second transition state in the aqueous cleavage of the Ti-N bond of Ti(OH)3-NHTi(OH)3 (a cluster model of the oxidised surface of a nitride of Ti) by HF, 3 further explicit waters, etchant at 1 mol/L, a path on which the metal first binds the new group; at this point: Ti-N breaks | ωB97M-V/SMD//B3LYP-D4 | partial charge on the central Ti from IAO population analysis 1.56 e | IAO atomic charge on the departing N atom -0.89 e